When heavily doped BAs (F-43m) with 1.56% substitution of B by Zn ([Zn] = 5.7×10²⁰ cm⁻³) (periodic dopants in the neutral charge state, lattice vectors of the r2SCAN-relaxed undoped host, spin-orbit effects omitted) is calculated with r2SCAN (remark: the same calculation in HSE06 missed its lab check), the optical effective mass of the holes is 0.362 m_e and the unscreened plasma energy is 1.47 eV.

When AlSb (F-43m) with 6.25% of the Sb atoms replaced by C (1.1×10²¹ cm⁻³) (neutral dopants in a periodic supercell, lattice constants fixed at the undoped r2SCAN+rVV10 values, without SOC) is calculated with LAK on r2SCAN geometries (remark: the same calculation in HSE06 missed its lab check), the optical effective mass of the holes is 0.453 m_e and the unscreened plasma energy is 1.80 eV.

When Be-substituted Si3Ge (P-4m2, 6.25% of Ge atoms replaced, dopant density 7.5×10²⁰ cm⁻³) (non-SOC calculation, ordered alloy host at its undoped r2SCAN lattice constants, periodic neutral impurity array) is calculated with r2SCAN (remark: the same calculation in HSE06 missed its lab check), the optical effective mass of the holes is 0.380 m_e and the unscreened plasma energy is 2.34 eV.

When InAlP2 (P-4m2) with Mg on 12.5% of the Al sites (1.4×10²¹ cm⁻³) (ordered alloy, periodic array of neutral dopants, at the undoped r2SCAN lattice, no spin-orbit coupling) is calculated with LAK on r2SCAN geometries (remark: the same calculation in HSE06 missed its lab check), the optical effective mass of the holes is 0.769 m_e and the unscreened plasma energy is 1.56 eV.

When ZnSe (F-43m) with 6.25% of the Se atoms replaced by As (1.4×10²¹ cm⁻³) (periodic dopants in the neutral charge state, lattice vectors of the r2SCAN-relaxed undoped host, spin-orbit effects omitted) is calculated with HSE06 on r2SCAN geometries (remark: this method missed its lab check; the mass is rough, as the band is strongly mixed), the optical effective mass of the holes is 0.665 m_e and the unscreened plasma energy is 1.69 eV.